RPBE on rescaled PBEsol geometries predicts that the (4 3 -3) surface of MoSi2 (C11b structure, unreconstructed, vicinal to (110)) (remark: not checked against measurements) has a work function of 4.0 eV. optB88-vdW//rev-vdW-DF2 predicts that the (102) surface of Rh2Si [Pnma] (outer planes as cut: Si/Rh/Rh/Rh at depths of 0.0/0.2/0.7/1.1 Å, axes: 5.5 × 3.9 × 7.4 Å) (remark: not checked against measurements) has a work function of 5.1 eV. Measurements on Cu (Fm-3m) find a work function of 4.7 eV (approximate value, photoelectric). RPBE on rescaled PBEsol geometries gives Cu(132) [Fm-3m] (stepped surface with (111) terraces, unreconstructed) (remark: not checked against measurements) a work function of 4.2 eV. rev-vdW-DF2 gives TiSi(110) [Pnma] (outer planes as cut: Ti/Ti/Si/Si at depths of 0.0/0.5/0.9/1.2 Å, axes: 6.5 × 3.6 × 5.0 Å) (remark: not checked against measurements) a work function of 3.7 eV. PBEsol predicts that the (501) surface of RuAl [Pm-3m] (unreconstructed, vicinal to Al-ended (100), lowest-energy edge termination in PBEsol at midway chemical potentials, whose least coordinated atom is Al with 6 neighbours, with 0.5 more Al atoms per period than the crystal and its terraces would have) (remark: not checked against measurements) has a work function of 3.6 eV. r2SCAN+rVV10 predicts that one layer of pseudomorphic Au on Ru(0001) (remark: the added element's arrangement is assumed) has a work function of 5.1 eV. In experiments on ZrSi2 (Cmcm), the work function is 3.95 eV. optB88-vdW//rev-vdW-DF2 predicts that ZrSi2(130) [Cmcm] (outer planes as cut: Si/Zr/Si/Si at depths of 0.0/0.1/0.3/1.7 Å, axes: 3.7 × 14.8 × 3.7 Å) (remark: not checked against measurements) has a work function of 3.9 eV. r2SCAN predicts that the (111) surface of PtAl2 [Fm-3m] (fluorite-type structure, 17.0 Å slab, relaxed in the 1×1 cell, cut between atomic planes 1.70 Å apart, with Al outermost on both sides) has a work function of 4.2 eV. Experiment gives Ni2Si (Pnma) a work function of 4.94 eV. rev-vdW-DF2 predicts that the (001) surface of Ni2Si [Pnma] (outer planes as cut: Ni/Ni/Si/Ni at depths of 0.0/0.7/1.3/1.7 Å, axes: 5.0 × 3.7 × 7.0 Å) (remark: not checked against measurements) has a work function of 4.9 eV. RPBE on rescaled PBEsol geometries gives the (5 5 -2) facet of W [Im-3m] (stepped surface with (110) terraces, unreconstructed) (remark: not checked against measurements) a work function of 4.2 eV. rev-vdW-DF2 gives the (10-12) surface of WAl5 [P6322] (outer planes as cut: AlW/Al2/Al2/Al2 at depths of 0.0/0.5/1.0/1.5 Å) (remark: not checked against measurements) a work function of 4.2 eV. As measured, Ir (fcc, Fm-3m) has a work function of 5.3 eV (polycrystal). RPBE on rescaled PBEsol geometries gives Ir(354) [Fm-3m] (stepped surface with (111) terraces, unreconstructed) (remark: not checked against measurements) a work function of 5.2 eV. LDA on rescaled PBEsol geometries predicts that the (2 1 -1) facet of WSi2 (C11b structure, unreconstructed, vicinal to (110), second lowest-energy edge termination in PBEsol at midway chemical potentials, whose least coordinated atom is Si with 5 neighbours, with 1 more Si atom per period than the crystal and its terraces would have) (remark: not checked against measurements) has a work function of 5.2 eV. r2SCAN+rVV10 on rescaled PBEsol geometries gives CoSi2(112) (CaF2 type, unreconstructed, vicinal of (111), intact Si-Co-Si terrace layer, lowest-energy edge (PBEsol, midpoint μ), min. CN = 5 at Si, ΔN_Si = +1 per period vs. bulk + terraces) (remark: not checked against measurements) a work function of 4.9 eV. Measurements on TiN (Fm-3m) find a work function of 4.5 eV. LDA on rescaled PBEsol geometries predicts that TiN(331) [Fm-3m] (unreconstructed, vicinal to N-terminated (111), second most stable step-edge termination (PBEsol, mid-range chemical potentials), lowest-coordinated atom 2-fold N, excess of 0.33 N atoms per period relative to bulk plus terraces) (remark: not checked against measurements) has a work function of 7.7 eV. Experiment gives Al3Zr (phase not stated) a work function of 3.31 eV (1400 K, approximate). optB88-vdW//rev-vdW-DF2 gives Al3Zr(103) [I4/mmm] (outer planes as cut: Al/Al/Al/Zr at depths of 0.0/0.4/0.8/1.2 Å, axes: 4.0 × 4.0 × 17.3 Å) (remark: not checked against measurements) a work function of 4.4 eV.